Within VASP (PBEsol with hybrid band edges), a crystal of WSe₂ with niobium doping of 10^20.52 per cm³, thermally annealed at 1050 °C following 1075 °C growth at anion share 0.8 under hydrogen at 10^−1 bar is found to have a base-10 logarithm of the hole concentration per cm³ of 20.52, an E_A − E_V of 0.139 eV, a log₁₀(solubility/cm⁻³) of 20.78 and a solute supersaturation Δμ of -0.155 eV.
Within r2SCAN+U, Mn₇SiO₁₂ [I4₁/acd] is found to have an E_f of -2.23 eV atom⁻¹. In the lab, Mn7SiO12 (I41/acd) shows a formation enthalpy of -4260 kJ/mol (braunite, 298.15 K).
Within our DFT code (PBE-D3), Zn ZIF with F at position 2 and N at 4 and 5 is found to have a stiffness under uniform strain of 9.96 GPa, a static dielectric constant (k value) of 1.97 and a mass density (ρ) of 0.933 g/cc.
The (0001) surface of RbAu4Sn5 [P63/mmc] was studied in r2SCAN meta-GGA, where its surface energy per unit area equals 0.37 J m⁻².
a surface with H–Si(O)–Si–F dimers under +0.5% strain was studied in DFT (PBE), where its E_strain + E_steric equals 1.19 eV per dimer and its ionisation energy equals 5.63 eV.
Within RPBE, the Sc₂Ni₂SnSb (001) surface [P-4m2] is found to have an energy of carbon adsorption with the revised Perdew–Burke–Ernzerhof (RPBE) functional of 3.08 eV.
SnSe containing 10^19 Cu atoms/cm³, grown at 500 °C and anion richness 0.5 (0 = anion-poor, 1 = anion-rich) was studied in VASP (PBEsol), where its base-10 logarithm of the hole concentration per cm³ equals 19.11, its E_A − E_V equals 0.000865 eV, its log₁₀(solubility/cm⁻³) equals 18.76 and its solute supersaturation Δμ equals 0.0377 eV.
Cs₂Cu₆Au₉ [P4/mmm] was studied in DFT (PBE), where its ρ_calc equals 11.27 g/cc, its E_compound − E_competing phases equals 52 meV per atom, its cohesive energy of the solid equals 3.03 eV atom⁻¹ and its electronic density of states at the Fermi level N(E_F) equals 0.27 per eV per atom.
Within DFT (PBEsol), ⅓ H + ⅓ NC + ⅓ SiH3 on the C face of 3C-SiC(111) at +2.6% strain is found to have a surface grafting energy of 0.353 eV per site.
La2Ag [I4/mmm] was studied in DFT (PBE), where its V/N equals 31.0 Å³/atom.
Within r2SCAN meta-GGA, ZrCd₂ [I4/mmm] (remark: the magnetic order is undecided) is found to have a largest atomic magnetic moment of 0.18 μB, a saturation magnetic polarisation J_s of 0.00 T, a spin polarization ratio at the Fermi energy (absolute value) of 0.0 % and a lowest energy among non-FM spin configurations, referenced to FM of -2 meV per magnetic atom.
Within DFT (PBE), the La₃Sb (110) surface [Pm-3m] is found to have a vacuum work function of 2.69 eV.